First-principles data

DFT-HSE06 predicts that the Zn interstitial in 2H-MoSe2 (P63/mmc, No. 194) (remark: a further charge may be stable; a lower state may be missing; this method missed its lab check) has a most positive stable charge state of 2 e and a lowest stable defect charge state of 0.00 e.

HSE06 on r2SCAN geometries gives an O atom (bonded to 2 Ga and 1 Zn at 1.82 to 1.98 Å) (the lower in coupling of 2 such) in amorphous Ga-Zn-O with Ga:Zn = 1:1 (quenched, defect-free, sample ID 2) (remark: such values missed their lab check; a learned potential made the glass) a NQCC C_Q for ¹⁷O of 4.58 MHz.

r2SCAN+rVV10 gives the reaction Ru(EtCp)2 → C14H17Ru* + H* (by C-H scission; Ru(EtCp)2 = bis(ethylcyclopentadienyl)ruthenium) at a full inhibitor layer of aniline (bound by aniline → C6H6N* + ½ H2; 1.9 per nm²) on bare Ru(0001) (1.57 nm² cell) a d(C–H) of the reacting pair at the TS of 1.45 Å, a d(H–Ru) of the reacting pair at the TS of 1.67 Å and a d(C–Ru) of the reacting pair at the TS of 2.12 Å.

scalar-relativistic ωB97M-V predicts that an isolated Sc⁰–Ag⁰ atom pair (lowest-energy electronic solution found, vs. two non-interacting atoms) (remark: not checked against measurements) has an interatomic potential at 0.6 Å of 978.2 eV, an interatomic potential at 0.7 Å of 555.6 eV, an interatomic potential at 0.8 Å of 324.8 eV, an interatomic potential at 0.9 Å of 198.4 eV, an interatomic potential at 1 Å of 125.6 eV and an interatomic potential at 1.1 Å of 81.25 eV.

harmonic transition-state theory on r2SCAN+rVV10//rev-vdW-DF2 gives Ir(CF3C(O)CC(CF3)O)* → Ir* + CF3C(O)CC(CF3)O* on Ir(211) (remark: the same calculation in rev-vdW-DF2 missed its lab check on barriers; the barrier may be too low, as DFT didn't follow the whole path) a log10 kf(200 °C) in s⁻¹ of 3.0, a log10 kf(300 °C) in s⁻¹ of 4.8, a log10 kf(400 °C) in s⁻¹ of 6.0 and a log10 of the backward rate constant in site⁻¹ s⁻¹ at 300 °C and unit coverages of 4.5.

a collision-limit estimate on ωB97M-V//PBE0-D3(BJ) predicts that the gas-phase reaction WO2H2 → WO2H + H (remark: not checked against measurements) has a log10 of an upper bound on the high-pressure rate constant in s⁻¹ at 200 °C of -20.1, a log10 of an upper bound on the high-pressure rate constant in s⁻¹ at 300 °C of -13.6 and a log10 of an upper bound on the high-pressure rate constant in s⁻¹ at 400 °C of -9.0.

dielectric-dependent range-separated hybrid r2SCAN gives Pt substitutional at the Mo site of freestanding single-layer 2H-MoTe2 (remark: a charge is only barely stable) a preferred charge state when the Fermi level lies at the middle of the band gap of 0.00 e, a maximum stable charge state of 2 e and a lowest thermodynamically stable charge state of -2 e.

rev-vdW-DF2 predicts that the step in which adsorbed CHC and adsorbed O react to give adsorbed C2 and adsorbed OH on W(110) (remark: this method missed its lab check) has an activation energy relative to the separately adsorbed reactants of 1.83 eV.

rev-vdW-DF2//r2SCAN+rVV10 predicts that the removal of one surface atom as H2O(g) on rearranged form of amorphous Al2O3 with OH, after adsorbing 1.8 HCl per nm² (1.11 nm² cell) (remark: not checked against measurements; a rebuilt layer, which a real surface needn't reach; an upper bound; one patch of a glass that a learned potential made) has a minimum removal energy over the sites sampled, any ligands coming from the surface of 0.96 eV.

rev-vdW-DF2 predicts that surface-bound SiHCl on silicon-terminated C54-TiSi2(111) (remark: some starts fell apart, so it may be short-lived) has a net Bader charge of the adsorbate of -0.20 e, a work function change upon adsorption at one adsorbate per 1.36 nm² of 0.18 eV and a highest harmonic vibrational frequency of the adsorbate of 2106 cm-1.

DFT-r2SCAN gives a substitutional Al impurity at the Si site in WSi2 (I4/mmm, No. 139) (rich conditions defined by equilibrium with the elemental solids or by vacancy formation energies falling to zero, other intermetallic or compound phases disregarded) (remark: not checked against measurements; may not be converged with the cell's size) a dissolution energy of Al from bulk Al (W-rich) of -0.59 eV and a dissolution energy of Al from bulk Al (Si-rich) of -0.12 eV.

binary-encounter-Bethe (BEB) theory on Hartree-Fock orbitals with an ωB97M-V threshold predicts that gaseous Ir(C2H4)(CO) (name: carbonyl(ethylene)iridium) (remark: not checked against measurements; Hartree-Fock's electronic state may differ from DFT's) has a total electron impact ionisation cross-section at 8 eV of 0.0137 Å², a total electron impact ionisation cross-section at 10 eV of 0.376 Å², a total electron impact ionisation cross-section at 12 eV of 1.27 Å², a total electron impact ionisation cross-section at 15 eV of 2.89 Å², a total electron impact ionisation cross-section at 20 eV of 5.61 Å² and a total electron impact ionisation cross-section at 30 eV of 9.81 Å².

r2SCAN+rVV10 + spin-orbit coupling gives Cu on Zr's site in free-standing monolayer 1T-ZrS2 (remark: such values missed their lab check) a (−/0) defect level above the top of the valence band of 0.55 eV, a (−/0) defect level below the bottom of the conduction band of 0.95 eV, a vacuum-aligned ε(0/-1) of -6.21 eV, a (2−/−) defect level above the top of the valence band of 1.23 eV, a (2−/−) defect level below the bottom of the conduction band of 0.27 eV and a vacuum-aligned ε(-1/-2) of -5.53 eV.

DD-PBE0 + transition-state theory with r2SCAN prefactors gives H_i in amorphous InGaZnO4 with a low mass density of 5.53 g/cm³ (averaged over sites) (remark: a learned potential made the glass; not checked against measurements; in r2SCAN it would probably ionise first at some sites) a log10 hopping rate [s⁻¹], easiest (lowest-Ea) H hop among metals, charge -1, 100 °C of 0.6, a log10 hopping rate [s⁻¹], easiest (lowest-Ea) H hop among metals, charge -1, 250 °C of 4.2 and a log10 hopping rate [s⁻¹], easiest (lowest-Ea) H hop among metals, charge -1, 400 °C of 6.1.

r2SCAN on r2SCAN+rVV10 geometries predicts that a C atom (in C12H34N4Zr; bonded to 3 H and C; C-C 1.53 Å; one of 3 alike) of reacted Zr(NEtMe)4 (turned into C12H34N4Zr (with H2 from the slab, on O)) on α-cristobalite SiO2(101) surface with 4.9 single silanol groups per nm² (surface coverage 0.61 nm⁻²) (remark: other products may be lower) has a Bader atomic charge q(C) in the electronic ground state of 0.02 e, a Bader charge on core-ionised C, counting the hole's positive charge of -1.10 e, a Bader electrons gained by the adsorbate upon core-hole creation (overestimates the charge transfer) of 0.09 and a spread of initial-state C 1s binding-energy shifts over like sites (maximum minus minimum) of 0.25 eV.

scalar-relativistic r2SCAN gives an isolated Sr⁰–Tl⁰ atom pair (lowest-lying state found, classical elastic scattering, repulsive part of the interaction, Tl initially at rest, vs. Sr lab kinetic energy) (remark: not checked against measurements) a nuclear stopping cross-section Sn(E) at E = 143 eV of 339 eV Å², a nuclear stopping cross-section Sn(E) at E = 429 eV of 638 eV Å², a nuclear stopping cross-section Sn(E) at E = 1429 eV of 1210 eV Å² and a nuclear stopping cross-section Sn(E) at E = 4286 eV of 1990 eV Å².